Computed values

When CrTiZrN3 (space group I4mm) is calculated with HSE06, the calculated VBM–CBM gap is 0.00 eV.